Simulation summary

Q: What does PET-OMAD-S (machine-learned potential) give for Mo₄TaTi (space group P2/m, monoclinic) (+1.5% biaxial (001) strain at constant perpendicular cell length)?
A: The strain energy is 10.09 meV per atom and the mean in-plane normal stress in the tension-positive convention is 6.706 GPa.

Task: estimate the MACE-MPA-0 (machine-learned potential) result for φ-AgIn₂ ((100)-plane biaxial strain: +1.2%).
Answer: strain energy 0.981 meV per atom and mean in-plane normal stress in the tension-positive convention 0.547 GPa

Q: What does Stillinger-Weber (force field) give for ordered Cd₀.₄Zn₀.₆Se₀.₂Te₀.₈ (space group R3m, rhombohedral) (-1.6% strain applied along the [11̄00] axis)?
A: The strain energy is 1.479 meV per atom and the σ_uniaxial (tensile > 0) is -0.973 GPa.

Task: estimate the GGA-PBEsol result for AlBBaF₂O₃ (space group P6̄2c, hexagonal) ((0001)-plane biaxial strain: -1%).
Answer: strain energy 1.610 meV per atom and mean in-plane normal stress in the tension-positive convention -2.068 GPa

Task: estimate the PBE+D3(BJ) result for AlBNP (space group P6̄m2, hexagonal) (-1% strain applied along the [112̄0] axis).
Answer: strain energy 1.740 meV per atom and σ_uniaxial (tensile > 0) -3.921 GPa

Q: What does GGA-PBE give for KNbO₃ (potassium metaniobate) (space group Pm3̄m, cubic) ((110)-plane biaxial strain: -2.25%)?
A: The strain energy is 16.43 meV per atom and the mean in-plane normal stress in the tension-positive convention is -8.818 GPa.

Q: What does PET-MAD-S 1.6 (machine-learned potential) give for ordered BaZr₀.₅Ti₀.₅O₃ (space group P4/mmm, tetragonal) (-1% strain applied along the [110] axis)?
A: The strain energy is 1.077 meV per atom and the σ_uniaxial (tensile > 0) is -2.542 GPa.

Q: What does PET-OMAD-S (machine-learned potential) give for 4H-germanium (+2% biaxial (0001) strain at constant perpendicular cell length)?
A: The strain energy is 8.073 meV per atom and the mean in-plane normal stress in the tension-positive convention is 2.751 GPa.

Q: What does DFT-LDA give for Au₂CsSc₃Te₆ (space group C2/m, monoclinic) (uniaxial [010] strain of +1.5%, laterally clamped)?
A: The strain energy is 1.150 meV per atom and the σ_uniaxial (tensile > 0) is 0.907 GPa.

Q: What does GFN1-xTB (tight binding) give for ordered W₀.₈₇₅Mo₀.₁₂₅ (space group C2/m, monoclinic) ((001)-plane biaxial strain: +1.2%)?
A: The strain energy is 7.393 meV per atom and the mean in-plane normal stress in the tension-positive convention is 5.293 GPa.

Task: estimate the GGA-PBEsol result for CuSe₂Tl (space group I4̄2d, tetragonal) ((110)-plane biaxial strain: -2.25%).
Answer: strain energy 7.500 meV per atom and mean in-plane normal stress in the tension-positive convention -2.091 GPa

Q: What does PET-MAD-S 1.6 (machine-learned potential) give for CN₄Nb₃V₂ (space group Amm2, orthorhombic) ((010)-plane biaxial strain: +1.5%)?
A: The strain energy is 9.351 meV per atom and the mean in-plane normal stress in the tension-positive convention is 9.630 GPa.